{"compound": "oxidative attack of peracetic acid on the Ge–Si bond of GeH(SiH₃)F–SiH₃ (a cluster mimicking SiGe) in aqueous medium", "system": "3 extra explicit H2O, [etchant] = 1 M, multistep oxidation pathway", "method": "ωB97M-V/C-PCM//B3LYP-D4", "remark": "this method missed its lab check; ωB97M-V's barriers for Ge and SiGe are far above those from measured etch rates", "effective activation Gibbs energy at 25 °C (maximum rise above the lowest preceding minimum, reactants included) [kJ mol⁻¹]": 95.3, "log10 of the Eyring rate constant per bond (s⁻¹) at 25 °C and 1 M etchant": -3.9}
{"compound": "Si–O bond-breaking reaction in the etching of SiO₂ by aqueous HF₂⁻ with NH₄⁺, modeled by the Si(OSiH₃)₃-OH cluster", "system": "extra explicit H2O: 3, etchant: 1 mol/L, preassociated, mechanism: associative", "method": "PBE0-D3(BJ)/SMD//B3LYP-D4", "remark": "this method missed its lab check", "effective activation Gibbs energy at 25 °C (maximum rise above the lowest preceding minimum, reactants included) [kJ mol⁻¹]": 55.5, "log10(k_Eyring/s⁻¹) per bond at 25 °C with 1 mol/L pre-associated etchant": 3.1}
{"compound": "W-O bond breaking by OH⁻(aq) in WO₃ modeled as a WO₂(OH)-OWO₂OH cluster", "system": "explicit solvation by 3 extra waters, 1 molar etchant, hydrolytic mechanism", "method": "r²SCAN-D4/SMD//B3LYP-D4", "remark": "this method missed its lab check; the metal has fewer neighbors than in many solids, so may react far more easily than its film; the metal may hold too few waters; ωB97M-V's barriers on metals are below measured ones; forms with a further bridge, which can be much lower, were left out", "effective activation Gibbs energy at 25 °C (maximum rise above the lowest preceding minimum, reactants included) [kJ mol⁻¹]": 36.9, "log10 of the Eyring rate constant per bond (s⁻¹) at 25 °C and 1 M etchant": 6.3}
{"compound": "Al-O bond breaking by H2O, with assistance from NH₃, in the water-solvated Al(OH)₂(H₂O)-OAl(OH)₂(H₂O) cluster model of Al₂O₃", "system": "explicit solvation by 3 extra waters, 1 molar etchant, hydrolytic mechanism", "method": "r²SCAN-D4/SMD//B3LYP-D4", "remark": "this method missed its lab check; the metal has fewer neighbors than in many solids, so may react far more easily than its film; the metal may hold too few waters; ωB97M-V's barriers on metals are below measured ones; forms with a further bridge, which can be much lower, were left out", "effective activation Gibbs energy at 25 °C (maximum rise above the lowest preceding minimum, reactants included) [kJ mol⁻¹]": 38.4, "log10 of the Eyring rate constant per bond (s⁻¹) at 25 °C and 1 M etchant": 6.1}